First-principles data

According to DFT-LDA, rutile TiO2–ZrO2 with (100) superlattice ordering (7 and 1 cation planes in turn, stress-free, space group P2/m, the ideal rutile cell's axes) (remark: not checked against measurements; the rutile cell can't hold a distortion that may lower it; functionals disagree on whether it's polar; undoped rutile TiO2 comes out much too soft) has a P_ionic from formal oxidation states of 0.0 μC cm⁻².
At the GGA-PBEsol level, Ca/Hf co-doped SrTiO3 perovskite (1 Ca replacing Sr and 1 Hf replacing Ti per 8 f.u.) (one quasi-random cell, stress-free, space group P1, pseudocubic axes a ≤ b ≤ c) (remark: not checked against measurements; the perovskite cell's tilts and polarity may come from its cation order; the cell is polar, so this may be a frozen ferroelectric's response; omits the quantum motion that keeps real SrTiO3 non-polar; includes local shifts around the defects) shows a P_ionic from formal oxidation states of 17.3 μC cm⁻².
According to GGA-PBEsol, perovskite KNbO3 ((111) film at 0% biaxial strain, space group Cm, pseudocubic axes a ≤ b ≤ c) (remark: not checked against measurements; functionals give different space groups; the cell is polar, so this may be a frozen ferroelectric's response) has a P_ionic from formal oxidation states of 24.9 μC cm⁻².
At the DFT-LDA level, Zn/F co-substituted rutile TiO2 (1 Ti-site Zn and 2 O-site F per 16 f.u.) (lowest arrangement found, stress-free, space group C2/m, the ideal rutile cell's axes a ≤ b) (remark: not checked against measurements; functionals disagree on whether it's polar; undoped rutile TiO2 comes out much too soft; includes local shifts around the defects) shows a P_ionic from formal oxidation states of 0.0 μC cm⁻².
According to GGA-PBEsol, a perovskite CaTiO3 supercell of 8 formula units with 2 Ca replaced by Gd and another 1 Ca removed (lowest arrangement found, stress-free, space group Pm, pseudocubic axes a ≤ b ≤ c) (remark: not checked against measurements; the perovskite cell's tilts and polarity may come from its cation order; the cell is polar, so this may be a frozen ferroelectric's response; includes local shifts around the defects) has a P_ionic from formal oxidation states of 19.9 μC cm⁻².
At the r2SCAN+rVV10 level, the 8-formula-unit KTaO3 perovskite supercell with 2 Nb substituted for Ta (one quasi-random cell, stress-free, space group Cm, pseudocubic axes a ≤ b ≤ c) (remark: not checked against measurements; functionals disagree on how polar it is; the cell is polar, so this may be a frozen ferroelectric's response; the soft mode is very sensitive to the pseudopotentials; includes local shifts around the defects) shows a P_ionic from formal oxidation states of 7.9 μC cm⁻².
At the GGA-PBEsol level, a perovskite (SrZrO3)_8 cell with Bi occupying 1 and Na occupying 1 of the Sr positions (lowest arrangement found, stress-free, space group P1, pseudocubic axes a ≤ b ≤ c) (remark: not checked against measurements; functionals give different space groups; the cell is polar, so this may be a frozen ferroelectric's response; includes local shifts around the defects) shows a P_ionic from formal oxidation states of 8.4 μC cm⁻².
At the DFT-LDA level, a (110)-oriented BaTiO3/BaZrO3 perovskite superlattice (3 and 1 cation planes in turn, stress-free, space group Pmm2, pseudocubic axes a ≤ b) (remark: not checked against measurements; the cell is polar, so this may be a frozen ferroelectric's response) shows a P_ionic from formal oxidation states of 18.8 μC cm⁻².
According to GGA-PBEsol, NaCl-type CaO with 2 Zn substituted for Ca per 16 formula units (one quasi-random cell, stress-free, space group Fmm2, pseudocubic axes a ≤ b ≤ c) (remark: not checked against measurements; functionals disagree on whether it's polar; the cell is polar, so this may be a frozen ferroelectric's response; includes local shifts around the defects) has a P_ionic from formal oxidation states of 3.3 μC cm⁻².
According to GGA-PBEsol, anatase TiO2 with 1 Zn_Ti + 1 Zn_i per 16 f.u. (lowest arrangement found, stress-free, space group Pm, the ideal anatase cell's axes a ≤ b) (remark: not checked against measurements; functionals give different space groups; the cell is polar, so this may be a frozen ferroelectric's response; includes local shifts around the defects) has a P_ionic from formal oxidation states of 3.6 μC cm⁻².
At the DFT-LDA level, rutile TiO2 with 2 Sc_Ti and 1 V_O per 8-f.u. cell (lowest arrangement found, (101) film clamped to the lattice of MoO2, space group P1, the ideal rutile cell's axes) (remark: not checked against measurements; the film keeps a shear from its dopants' order; undoped rutile TiO2 comes out much too soft; includes local shifts around the defects) shows a P_ionic from formal oxidation states of 7.4 μC cm⁻².
At the DFT-LDA level, Sr/Zr co-doped BaTiO3 perovskite (1 Sr replacing Ba and 1 Zr replacing Ti per 8 f.u.) (one quasi-random cell, stress-free, space group R3m, pseudocubic axes a ≤ b ≤ c) (remark: not checked against measurements; the cell is polar, so this may be a frozen ferroelectric's response; includes local shifts around the defects) shows a P_ionic from formal oxidation states of 18.4 μC cm⁻².
According to GGA-PBEsol, anatase TiO2 co-doped with 1 In substituting for Ti and 1 interstitial H per 16 formula units (lowest arrangement found, stress-free, space group Pm, the ideal anatase cell's axes a ≤ b) (remark: not checked against measurements; the cell is polar, so this may be a frozen ferroelectric's response; includes local shifts around the defects) has a P_ionic from formal oxidation states of 2.4 μC cm⁻².
According to GGA-PBEsol, anatase-phase TiO2 with 1 Ti replaced by Nd and 1 O replaced by F in a cell of 16 formula units (lowest arrangement found, stress-free, space group P1, the ideal anatase cell's axes a ≤ b) (remark: not checked against measurements; the cell is polar, so this may be a frozen ferroelectric's response; includes local shifts around the defects) has a P_ionic from formal oxidation states of 2.8 μC cm⁻².
According to DFT-LDA, a (110)-oriented SrTiO3/SrHfO3 perovskite superlattice (3 and 1 cation planes in turn, stress-free, space group P21, pseudocubic axes a ≤ b) (remark: not checked against measurements; the cell is polar, so this may be a frozen ferroelectric's response; omits the quantum motion that keeps real SrTiO3 non-polar) has a P_ionic from formal oxidation states of 11.9 μC cm⁻².